First-principles data

DFT (r2SCAN) gives SrMgAg5 (space group I-4m2) a cell parameter a of 7.265 angstrom, a length of lattice vector c of 5.485 angstrom, a density of 7.472 g/cm3, a mean nearest-neighbour (NN) spacing of 2.842 angstrom and a shortest interatomic distance of 2.743 angstrom.

MACE-MPA-0 (machine-learned potential) gives the Al5ZnCo4 (110) surface (space group P4/mmm, no. 123) (6.0 Å thick layer) a γ_surf of 1.72 J/m².

r2SCAN+D3(BJ) gives a neutral S vacancy defect (Vac_S) (site 4 of 4) in TaZrHf2S8 (space group P2/m, no. 10) (simulation box of 24 atoms) a mean radial shift ⟨Δr⟩ of the defect's first neighbours (negative if inward) of 0.332 angstrom and a max. displacement of host atoms of 0.440 angstrom.

hybrid DFT (HSE06) gives CsCl-type CoSi (space group Pm-3m) an electronic DOS in a window of about ±0.4 eV centered on the Fermi energy of 0.101 states/eV per atom, an electron spin polarization in an energy window around E_F of 45.95 % and a largest local magnetic moment (spin contribution) of 1.076 μB.

DFT (LDA) predicts that Hf3PdCoSi4 (space group Cm, no. 8) (remark: doubtful: it includes the strain energy of another functional's geometry) has a formation energy referenced to the C2/m phases of Co2Hf3Si4 and Pd2Hf3Si4 of 19.03 meV/atom.

r2SCAN+SOC predicts that Ag substituting for Pd (Ag_Pd) in Pd2CoFeP2 (space group P-4m2, no. 115) (sublattice concentration 1/8) has a substitution energy E_sub of 1.03 eV.

HSE12s gives the In2PdSc (001) surface (space group Cmcm, no. 63) (10.9 Å thick layer) (remark: doubtful: the differences between the cells may be largely numerical noise or rounding) a work function φ of 3.98 eV.

DFT-PBEsol gives the (110) surface of Zr2Ni2In (space group Cmmm) (3.8 Å film) (remark: doubtful) an electronic DOS in a window of about ±0.2 eV centered on the Fermi energy of 1.384 states/eV per atom.